Task: estimate the PBE+D3(BJ) result for trigonal ordered Sn0.5Ge0.5S0.5Se1.5 [P3m1] (under biaxial strain of -1.6% in the (0001) plane).
Answer: strain-induced change in total energy 5.383 meV per atom and ⟨σ∥⟩ (tension positive) -2.317 GPa

Q: What does MACE-MPA-0 (machine-learned potential) give for Mn2Pd3Ni3 [P-4m2]?
A: The C44 is 93.15 GPa, the Poisson's ratio from the Hill-averaged bulk and shear moduli is 0.309, the vL (polycrystal) is 5.161 km s⁻¹, the polycrystalline transverse sound velocity is 2.715 km s⁻¹ and the ΘD (elastic) is 380.1 K.